Computed values

Task: estimate the DFT-r2SCAN result for SnGeSi4O12 in C2.
Answer: energy of mixing from GeSi2O6 and SnSi2O6 in the C2 structure 4.223 meV/atom